Calculated properties

Calculations on the decomposition of surface-bound CHCHCCHCO to surface-bound CHCHCCHC and oxygen adatom on Ir(100) with RPBE//rev-vdW-DF2 (remark: not checked against measurements) yield a ΔE_rxn (species adsorbed separately) of 0.39 eV.

With RPBE//rev-vdW-DF2, we obtain for CHCHN(ads) → C2H2(ads) + N(ads) on Al-terminated NiAl(100) (remark: not checked against measurements) a ΔE_rxn (species adsorbed separately) of -0.13 eV.

With optB88-vdW//rev-vdW-DF2, we obtain for the HfSi(210) surface reaction SiH3Br* → SiH3* + Br* (Si-terminated slab, cell edges b < c < a) (remark: not checked against measurements) a ΔE_rxn (species adsorbed separately) of -0.39 eV.

With rev-vdW-DF2, we obtain for the reaction SiH3CH3* → CH3* + SiH3* on Si-terminated CoSi2(111) precovered with 3.6 CO per nm² (surface cell area 1.12 nm²) (remark: not checked against measurements) a ΔE_rxn (species adsorbed separately) of -0.48 eV.